DFT results

Q: What does rVV10 give for an isolated sheet of MnTe2S6 (C2/m) (1 layer thick)?
A: The ionization potential (IP) is 5.81 eV.

Task: estimate the r²SCAN result for the L12 PdCu3 (311) surface (6.6 Å thin film).
Answer: nearest-neighbor distance averaged over all atoms 2.495 Å, distance between the top and bottom atomic planes of the slab 5.370 Å and minimum atomic pair distance r_min 2.442 Å

Task: estimate the rigid-ion Morse (force field) result for the K2NiF4-type Ca2SiO4 (001) surface (I4/mmm) (17.4 Å thin film).
Answer: surface energy per unit area 0.98 J m-2

Task: estimate the HSEsol+SOC result for the (110) surface of CaY2Cu (P4/mmm) (4.9 Å film) (remark: doubtful: it includes the strain energy of another functional's geometry).
Answer: surface energy per unit area 0.83 J m-2

Q: What does r2SCAN+D3(BJ)-ATM give for tellurium incorporated on the silicon sublattice (site 4 of 5) in 15R-SiC (R3m) (1 out of 35)?
A: The theoretical largest eigenvalue gap in the neighborhood of the Fermi level is 1.728 eV and the theoretical E_gap (HOMO-LUMO) is 0.154 eV.
Experiment gives undoped SiC (15R, R3m) a band gap of 3.0 eV (indirect).

Task: estimate the PBEsol+DMFT result for manganese incorporated on the zirconium sublattice in WC-type ZrTe (1 out of 18).
Answer: largest paramagnetic-state d-shell local moment at long times 3.792 μB and max. d-shell μ_inst 3.880 μB

Q: What does HSE give for the TaW (110) surface (Fd-3m) (6.8 Å thin film)?
A: The theoretical band-gap energy is 0.00 eV.

Q: What does r²SCAN give for potassium incorporated on the cesium sublattice in CsSnTe2S (P-1) (25% K substitution)?
A: The theoretical largest eigenvalue gap in the neighborhood of the Fermi level is 1.120 eV and the theoretical E_gap (HOMO-LUMO) is 1.120 eV.

Task: estimate the r²SCAN result for a neutral hafnium vacancy defect in Hf2Mo4CN5 (C2) (36-atom supercell, referenced to the pure elements).
Answer: E_f 3.85 eV

Q: What does r2SCAN+SOC give for Hg substituting for Al (14-fold site) in ScTiCu4Al2 (P4/mmm) (1 in 8)?
A: The near-Fermi-level density of states (DOS, window half-width ≈ 0.4 eV) is 0.324 states/eV per atom.

Task: estimate the rev-vdW-DF2 result for cadmium incorporated on the gold sublattice in Pd2AuGa2 (P4/mbm) (1 out of 6) (remark: doubtful).
Answer: near-Fermi-level density of states (DOS, window half-width ≈ 0.4 eV) 0.277 states/eV per atom

Task: estimate the SG4 result for CaLaZn (I4mm).
Answer: near-Fermi-level density of states (DOS, window half-width ≈ 0.2 eV) 0.902 states/eV per atom and average band velocity magnitude at EF 2.658 10⁵ m/s

Task: estimate the HSE result for barium incorporated on the strontium sublattice (site 2 of 2) in Sr3ScFe2O9 (P-3m1) (1 out of 9).
Answer: near-Fermi-level density of states (DOS, window half-width ≈ 0.4 eV) 0.105 states/eV per atom, spin polarisation in the vicinity of the Fermi level 96.34 %, total magnetization of the cell 21 μB and largest atomic spin magnetic moment 3.415 μB

Q: What does vdW-DF-cx give for Co substituting for Ru in MgRuNi2C (P4/mmm) (1 in 6) (remark: doubtful: the average over energy may be far from the value at the Fermi level itself, and can even change the other way)?
A: The near-Fermi-level density of states (DOS, window half-width ≈ 0.4 eV) is 0.467 states/eV per atom.

Task: estimate the HSE result for CsRbNa4AsP (C2).
Answer: theoretical band-gap energy 0.72 eV

Q: What does r²SCAN give for the BaPdCuSb2 (100) surface (P4/nmm) (7.0 Å thin film)?
A: The near-Fermi-level density of states (DOS, window half-width ≈ 0.2 eV) is 0.708 states/eV per atom.